crystal; case; theory; remark; E_seg (best site, relative to the matching site in bulk NiSi, negative if bound) [eV]
interstitial boron impurity at the (011) twin plane of NiSi (MnP prototype); 1.51 solute atoms per nm²; GGA-PBEsol; not checked against measurements; -0.37